Relaxed structures from a DFT study of As on Si's site next to P on Si's site in SiC (P63mc); 4H polytype

They can include metastable forms, forms that only their symmetry keeps from distorting, and reference structures, such as a clean host or a free molecule. Many lattices were held, and may come from another functional. Learned potentials proposed many of the starting structures, and made any amorphous part.

A supercell with the defect (1 As, 48 C, 1 P and 46 Si atoms), relaxed in r2SCAN:
96
Lattice="9.2337 5.3311 0 -9.2337 5.3311 0 0 5.3311 10.0772" pbc="T T T"
Si -1.549 2.679 -0.001
Si -9.219 5.328 0.008
Si -0.039 5.329 0.002
Si -1.526 7.984 0.007
As 6.155 5.331 0.077
C -1.54 2.661 1.891
C 1.542 2.667 1.885
C -6.15 5.333 1.889
C -3.077 5.326 1.882
C -0.001 5.323 1.894
C 3.1 5.337 1.856
C -4.612 7.999 1.886
C -1.526 7.985 1.898
C 1.542 7.994 1.888
C 4.623 7.972 1.855
C 0.013 10.658 1.899
C 6.22 5.293 2.039
Si 0.006 1.773 2.524
Si -4.61 4.43 2.5
Si -1.54 4.44 2.525
Si 1.549 4.443 2.508
Si 4.62 4.437 2.532
Si -6.153 7.108 2.514
Si -3.069 7.101 2.516
Si 0.009 7.096 2.525
Si 3.085 7.104 2.508
Si 6.166 7.107 2.539
Si 1.549 9.771 2.519
Si -1.491 9.745 2.567
C -1.542 4.442 4.422
C 1.547 4.441 4.406
C -6.15 7.106 4.404
C -3.069 7.105 4.408
C 0.01 7.099 4.417
C 3.085 7.104 4.407
C 6.162 7.106 4.426
C -4.617 9.774 4.419
C 1.545 9.769 4.411
C 4.624 9.763 4.396
C 0.004 12.436 4.418
C -1.507 9.755 4.452
Si -3.088 5.334 5.035
Si 0.003 5.327 5.037
Si 3.078 5.332 5.041
Si -7.691 7.997 5.035
Si -4.609 8 5.008
Si 1.545 7.995 5.036
Si 4.62 7.994 5.037
Si 7.698 7.998 5.044
Si -3.065 10.653 5.038
Si 3.082 10.653 5.001
Si -1.526 7.988 5.05
Si 0.012 10.658 5.054
C -0.018 5.334 6.925
C -4.622 7.985 6.892
C -1.539 7.993 6.933
C 1.536 8.006 6.923
C 4.613 7.994 6.924
C -6.163 10.665 6.926
C -3.085 10.659 6.925
C 0.004 10.671 6.933
C 3.088 10.674 6.889
C -1.55 13.341 6.928
C 1.532 13.335 6.922
C 6.077 10.703 6.953
Si -3.073 8.88 7.548
Si 3.082 8.884 7.545
P 4.493 11.627 7.537
Si -1.558 6.232 7.56
Si 1.526 6.229 7.56
Si -6.176 8.885 7.567
Si -0.004 8.893 7.557
Si 6.134 8.891 7.555
Si -4.624 11.552 7.556
Si -1.548 11.559 7.562
Si 1.535 11.574 7.571
Si -0.009 14.222 7.556
C 4.222 11.782 9.188
C -1.478 6.237 9.448
C 6.173 8.822 9.445
C -3.095 8.885 9.439
C 3.071 8.903 9.437
C -4.628 11.562 9.45
C 1.529 6.246 9.454
C -0.014 8.892 9.452
C -6.2 8.958 9.453
C -1.562 11.545 9.455
C 1.457 11.556 9.457
C -0.009 14.223 9.45
Si -4.673 8.046 10.027
Si 3.009 10.689 10.029
Si 1.527 8.01 10.07
Si 4.602 8 10.073
Si -6.174 10.7 10.076
Si -3.093 10.667 10.069
Si 1.526 13.337 10.071

A supercell with the defect (1 As, 48 C, 1 P and 46 Si atoms), relaxed in HSE06:
96
Lattice="9.2337 5.3311 0 -9.2337 5.3311 0 0 5.3311 10.0772" pbc="T T T"
Si -1.549 2.676 -0.001
Si -9.218 5.328 0.009
Si -0.043 5.328 0.003
Si -1.525 7.983 0.008
As 6.155 5.332 0.083
C -1.539 2.661 1.892
C 1.542 2.667 1.885
C -6.149 5.333 1.889
C -3.076 5.325 1.882
C -0.001 5.321 1.896
C 3.101 5.338 1.854
C -4.611 7.999 1.886
C -1.525 7.983 1.899
C 1.542 7.993 1.888
C 4.624 7.97 1.854
C 0.015 10.657 1.9
C 6.225 5.291 2.039
Si 0.007 1.773 2.524
Si -4.609 4.428 2.499
Si -1.54 4.439 2.526
Si 1.551 4.443 2.507
Si 4.622 4.438 2.531
Si -6.152 7.109 2.513
Si -3.068 7.101 2.515
Si 0.01 7.095 2.524
Si 3.085 7.103 2.507
Si 6.166 7.105 2.537
Si 1.55 9.77 2.518
Si -1.488 9.744 2.569
C -1.543 4.442 4.424
C 1.547 4.441 4.406
C -6.151 7.106 4.403
C -3.069 7.105 4.408
C 0.01 7.099 4.418
C 3.085 7.104 4.407
C 6.162 7.106 4.425
C -4.617 9.774 4.418
C 1.544 9.769 4.411
C 4.624 9.762 4.395
C 0.004 12.436 4.419
C -1.507 9.754 4.454
Si -3.089 5.334 5.036
Si 0.003 5.327 5.038
Si 3.079 5.331 5.041
Si -7.691 7.997 5.035
Si -4.61 8 5.005
Si 1.545 7.995 5.035
Si 4.62 7.993 5.037
Si 7.698 7.998 5.045
Si -3.065 10.654 5.037
Si 3.081 10.653 4.997
Si -1.526 7.987 5.05
Si 0.012 10.659 5.055
C -0.018 5.334 6.926
C -4.619 7.983 6.887
C -1.538 7.993 6.935
C 1.538 8.006 6.923
C 4.614 7.994 6.924
C -6.163 10.662 6.926
C -3.085 10.658 6.925
C 0.006 10.672 6.934
C 3.091 10.672 6.883
C -1.55 13.342 6.93
C 1.533 13.334 6.923
C 6.073 10.706 6.955
Si -3.073 8.88 7.549
Si 3.083 8.884 7.546
P 4.493 11.625 7.529
Si -1.559 6.231 7.563
Si 1.528 6.228 7.561
Si -6.173 8.88 7.57
Si -0.002 8.894 7.558
Si 6.134 8.894 7.559
Si -4.624 11.55 7.556
Si -1.546 11.558 7.563
Si 1.542 11.574 7.575
Si -0.008 14.222 7.559
C 4.181 11.805 9.163
C -3.094 8.883 9.439
C 3.073 8.904 9.437
C -1.479 6.233 9.453
C 1.53 6.249 9.454
C 6.176 8.825 9.45
C -0.014 8.891 9.452
C -6.202 8.965 9.456
C -1.564 11.544 9.455
C -4.627 11.563 9.45
C 1.45 11.554 9.46
C -0.008 14.223 9.452
Si -4.676 8.044 10.023
Si 3.009 10.693 10.025
Si 1.528 8.012 10.07
Si 4.605 8.002 10.073
Si -6.175 10.704 10.076
Si -3.094 10.665 10.068
Si 1.528 13.336 10.071

A supercell with the defect (1 As, 48 C, 1 P and 46 Si atoms), relaxed in PBEsol:
96
Lattice="9.2337 5.3311 0 -9.2337 5.3311 0 0 5.3311 10.0772" pbc="T T T"
Si -1.548 2.708 0.003
Si 4.579 2.656 0.001
Si -9.228 5.33 0.005
Si -6.174 5.346 -0.001
Si -0.021 5.341 0.002
As 6.147 5.339 0.005
Si -1.532 7.993 0.005
Si 1.523 8.009 -0.001
C -1.55 2.676 1.89
C 1.529 2.673 1.888
C -6.169 5.336 1.888
C -3.094 5.338 1.884
C -0.013 5.339 1.891
C 3.073 5.342 1.873
C -4.629 8.002 1.888
C -1.547 8.002 1.891
C 1.529 8.006 1.889
C 4.608 7.991 1.873
C -0.012 10.671 1.892
C 6.147 5.332 1.954
Si -0.004 1.783 2.524
Si -4.625 4.446 2.509
Si 1.53 4.449 2.515
Si 4.589 4.433 2.536
Si -1.55 4.455 2.524
Si -6.167 7.108 2.518
Si -3.082 7.109 2.519
Si -0.003 7.11 2.524
Si 3.069 7.112 2.518
Si 6.152 7.133 2.536
Si -1.522 9.765 2.538
Si 1.535 9.781 2.525
C -1.534 4.44 4.42
C 1.551 4.437 4.407
C -6.143 7.099 4.413
C -3.063 7.101 4.412
C 0.015 7.101 4.414
C 3.089 7.097 4.409
C 6.168 7.099 4.418
C -4.61 9.762 4.425
C -1.518 9.765 4.422
C 1.553 9.77 4.422
C 4.63 9.761 4.404
C 0.01 12.432 4.414
Si -3.081 5.328 5.023
Si 0.007 5.326 5.033
Si 3.08 5.325 5.042
Si -7.689 7.997 5.034
Si -4.604 7.988 5.026
Si -1.525 7.997 5.038
Si 1.549 7.995 5.04
Si 4.62 7.991 5.036
Si 7.704 7.997 5.038
Si -3.067 10.651 5.04
Si 0.011 10.658 5.045
Si 3.092 10.652 5.02
C -0.022 5.334 6.92
C -4.62 7.953 6.937
C -1.541 8.006 6.92
C 1.534 8 6.925
C 4.604 7.988 6.918
C -6.163 10.656 6.928
C -3.085 10.661 6.925
C 0.004 10.672 6.93
C 3.115 10.685 6.935
C -1.553 13.341 6.922
C 1.529 13.332 6.919
C 6.084 10.7 6.953
Si -1.547 6.253 7.54
Si -3.071 8.886 7.547
Si 3.076 8.873 7.546
Si 6.125 8.87 7.533
P 4.573 11.583 7.541
Si -0.014 14.221 7.546
Si 1.519 6.228 7.558
Si -6.183 8.882 7.557
Si -0.005 8.89 7.551
Si -4.626 11.553 7.555
Si -1.551 11.568 7.559
Si 1.529 11.578 7.563
C -1.515 6.262 9.433
C 6.135 8.847 9.43
C -6.179 8.906 9.445
C -3.09 8.902 9.439
C -0.011 8.903 9.445
C 3.061 8.893 9.439
C -4.637 11.557 9.446
C 1.511 11.565 9.449
C 4.529 11.604 9.351
C -0.015 14.228 9.442
C 1.518 6.233 9.451
C -1.559 11.563 9.451
Si -4.638 8.049 10.063
Si 1.52 8.004 10.075
Si -3.094 10.679 10.072
Si 3.023 10.658 10.063

A supercell with the defect (1 As, 48 C, 1 P and 46 Si atoms), relaxed in RPBE:
96
Lattice="9.2337 5.3311 0 -9.2337 5.3311 0 0 5.3311 10.0772" pbc="T T T"
Si -1.55 2.705 0
Si -0.024 5.34 0.001
As 6.141 5.343 0.017
Si -1.532 7.995 0.004
Si 0.003 10.661 0.004
C -1.548 2.672 1.889
C 1.532 2.671 1.888
C -6.165 5.335 1.888
C -3.09 5.336 1.883
C -0.01 5.336 1.891
C 3.079 5.34 1.87
C -4.625 8.001 1.887
C -1.543 7.998 1.891
C 1.532 8.004 1.889
C 4.612 7.987 1.87
C -0.008 10.668 1.892
C 6.16 5.325 1.981
Si -0.002 1.78 2.525
Si -4.622 4.443 2.508
Si 1.534 4.447 2.515
Si 4.593 4.432 2.541
Si -1.548 4.453 2.524
Si -6.163 7.107 2.519
Si -3.079 7.107 2.52
Si -0.001 7.107 2.526
Si 3.072 7.11 2.518
Si 6.156 7.129 2.541
Si -1.516 9.761 2.545
Si 1.537 9.779 2.525
C -1.535 4.44 4.418
C 1.551 4.437 4.407
C -6.142 7.099 4.413
C -3.063 7.101 4.411
C 0.015 7.1 4.415
C 3.089 7.098 4.409
C 6.167 7.101 4.423
C -4.613 9.765 4.426
C -1.515 9.763 4.428
C 1.551 9.77 4.419
C 4.629 9.761 4.401
C 0.009 12.432 4.415
Si -3.081 5.328 5.024
Si 0.006 5.324 5.033
Si 3.079 5.326 5.044
Si -7.689 7.997 5.034
Si -4.603 7.991 5.025
Si -1.525 7.996 5.041
Si 1.549 7.996 5.04
Si 4.619 7.993 5.038
Si 7.704 7.998 5.04
Si -3.066 10.65 5.04
Si 3.09 10.648 5.017
Si 0.011 10.656 5.048
C -0.022 5.333 6.92
C -4.619 7.962 6.93
C -1.54 8.004 6.922
C 1.533 7.999 6.925
C 4.605 7.988 6.919
C -6.163 10.659 6.93
C -3.084 10.663 6.926
C 0.004 10.672 6.932
C 3.108 10.68 6.927
C -1.551 13.341 6.923
C 1.53 13.333 6.918
C 6.082 10.7 6.951
Si -1.549 6.25 7.54
Si -3.07 8.886 7.543
Si -0.005 8.89 7.55
Si 3.076 8.873 7.541
Si 6.126 8.871 7.532
P 4.557 11.593 7.543
Si -0.012 14.22 7.544
Si 1.518 6.228 7.559
Si -6.181 8.881 7.556
Si -4.625 11.555 7.555
Si -1.551 11.569 7.56
Si 1.531 11.579 7.564
C 4.494 11.626 9.333
C -1.509 6.261 9.43
C 6.138 8.843 9.427
C -6.184 8.914 9.445
C -3.092 8.902 9.437
C -0.013 8.902 9.446
C 3.06 8.895 9.436
C -4.637 11.558 9.446
C 1.503 11.566 9.45
C -0.015 14.228 9.441
C 1.517 6.235 9.453
C -1.56 11.563 9.452
Si 1.52 8.005 10.074
Si 4.58 7.989 10.076
Si -4.644 8.052 10.058
Si -6.175 10.682 10.076
Si -3.095 10.679 10.071
Si 3.018 10.663 10.058
Si 1.523 13.341 10.075
